With optB88-vdW//r2SCAN+rVV10, we obtain for bis(cyclopentadienyl)cobalt adsorbed on methylated amorphous SiO$_{2}$ with 2.8 Si-CH$_{3}$/nm² and 1.4 OH/nm² (model of SiOCH) (supercell area of 1.45 nm²) (remark: not checked against measurements; one patch of a glass that a learned potential made; the slab may have a lower form) a molecular E$_{ads}$, negative for exothermic adsorption of -0.83 eV.
Calculations on interstitial fluorine at the commensurate interface between Al$_{3}$Sc(111) and the nitrogen-terminated TiN(111) surface (areal solute density 1/0.87 nm⁻², commensurate 1:4 surface cells, θ = 0°, ε(TiN) = -3.4%, -3.4%) with DFT-r2SCAN (remark: this method missed its lab check; an idealized interface, with no sites tried inside the TiN; the fracture surfaces are metastable; the conductor would break within itself first) yield a solute-induced change in the work of separation per solute atom in the Rice-Wang model, solute on the TiN side after fracture (negative = embrittling) of -0.77 eV and a change in work of separation per unit area, solute on the TiN fracture surface of -0.14 J m⁻².
With RPBE, we obtain for the Σ9 (110) twist grain boundary in fcc Al (remark: the same calculation in r2SCAN missed its lab check) a GB energy of 0.560 J m⁻².
With r2SCAN-D4/SMD//B3LYP-D4, we obtain for the aqueous reaction H3PO4 + Si(OH)3(OP(O)(OH)2) → P(O)(OH)2(OP(O)(OH)2) + Si(OH)4 (undissociated molecules at 1 mol/L in pure water, no explicit solvent) (remark: checked against only a few measurements) a Δ$_{r}$G(25 °C) of 18.6 kJ mol⁻¹.
Calculations on the (Vac$_\text{O}$ + Vac$_\text{O}$) complex in α-quartz germanium dioxide in P3$_{1}$21 (charge -1, spin 1/2, about C2 symmetry, nucleus: O with 2 Ge at 1.73 to 1.75 Å, 6.28 Å from the atom with the most spin, mean of 2 alike) with PBEsol on HSE06 geometries yield an isotropic hyperfine interaction with the oxygen-17 nucleus of -9.18 MHz, a ¹⁷O anisotropic HFCC A$_{aniso}$ (A∥ = A$_{iso}$ + 2A_aniso) of -0.61 MHz, a ¹⁷O nuclear quadrupole coupling e²Qq/h of -7.44 MHz and a N↑ − N↓ in the atom's Voronoi cell of 0.005 electrons.
With RPBE ΔSCF on r2SCAN+rVV10 geometries, we obtain for an F atom (bonded to S, and to Rh of the surface; one of 2 alike) of intact adsorbed SF4 on clean Rh(111) (adsorbed at a surface density of 1.01 × 10¹⁴ per cm²) (remark: not checked against measurements) a core-level shift (CLS) of F 1s, after addition of the surface's pre-adsorption work function, with respect to F bonded to S and 1.66 Å from its heavy neighbour in the free SF$_{4}$ molecule of -3.79 eV.
Calculations on rocksalt-structured Al$_{0.83}$Sc$_{0.17}$N with substitutional Y at a cation fraction of 4.17% (zero stress, one Al$_{38}$Sc$_{8}$Y$_{2}$N$_{48}$ special quasirandom structure (SQS)) with r2SCAN+rVV10 yield an ECN(Al) of 5.9, a mean bond distance of Al to its bonded neighbours of 2.059 Å, an ECN(Sc) of 5.9, a mean bond distance of Sc to its bonded neighbours of 2.147 Å, an ECN(Y) of 5.9 and a mean bond distance of Y to its bonded neighbours of 2.209 Å.
Calculations on an O atom (bonded to 2 In and 2 Zn; 2.76 Å from the defect) at an O vacancy (charge 0; the missing O was bonded to 3 In; nearest metals In at 1.7 Å, In at 1.9 Å, In at 2.0 Å, Zn at 3.1 Å and Zn at 3.4 Å) in reduced-density amorphous InGaZnO$_{4}$ (ρ = 4.75 g cm⁻³) with DFT-r2SCAN (remark: not checked against measurements; a learned potential made the glass; with the core hole its sign may differ) yield an initial-state O 1s core-level shift (CLS) from the mean O binding energy in the defect-free film of -0.34 eV and an O 1s BE shift (initial state only, same atom, defective minus pristine) of -0.03 eV.
Calculations on the reactant complex of the gas-phase insertion MoH2Cp2 + SiCl2 → MoH(SiHCl2)Cp2 (spin-zero state) with ωB97M-V//ωB97X-D3(BJ) (remark: not checked against measurements) yield a ΔH_298 with respect to the isolated reactants of -63.8 kJ mol⁻¹.
With scalar-relativistic ωB97M-V, we obtain for an isolated neutral Ne–S atom pair (lowest state found, head-on (180° c.m. scattering), c.m. energies) (remark: not checked against measurements) an internuclear separation at closest approach for E = 1 eV of 2.061 Å, an internuclear separation at closest approach for E = 3 eV of 1.620 Å, an internuclear separation at closest approach for E = 10 eV of 1.267 Å, an internuclear separation at closest approach for E = 30 eV of 1.015 Å, an internuclear separation at closest approach for E = 100 eV of 0.774 Å and an internuclear separation at closest approach for E = 300 eV of 0.577 Å.
Calculations on the reaction CuCl* → Cu* + Cl* on Al-terminated θ-CuAl2(001) precovered with 6.8 CH3 per nm² (A = 1.46 nm²) with harmonic transition-state theory on RPBE//rev-vdW-DF2 (remark: the surface itself rearranges; the layer rearranges into a higher form than its reference, and a lower one may exist; an adsorbed atom has sunk below the surface; the saddle has no imaginary mode on a rigid slab) yield a log10 of the reverse rate constant in s⁻¹ at 300 °C, per site at unit coverages of 5.1.
With ωB97X-D3(BJ), we obtain for gaseous BH3(PMe3) (name: trihydrido(trimethylphosphine)boron) a Hirshfeld charge of the boron atom of -0.18 e, a Hirshfeld charge per terminal H on the central B atom of -0.09 e and a Hirshfeld charge on the trimethylphosphine ligand of 0.44 e.